{"compound": "zinc-blende BP", "space_group": "F-43m", "system": "Sc on B's site", "method": "r²SCAN", "QTAIM charge of the Sc atom with the defect in the +2 charge state [e]": 1.56, "QTAIM charge of the Sc atom with the defect in the +1 charge state [e]": 1.55, "QTAIM charge of the Sc atom with the defect in the 0 charge state [e]": 1.45}
{"compound": "Al₈SbAs₇", "space_group": "#216", "system": "Sc_Al defect, site 16e of an ordered alloy, 4 As neighbours, ⟨d⟩ = 2.48 Å", "method": "r²SCAN", "QTAIM charge of the Sc atom with the defect in the 0 charge state [e]": 1.70}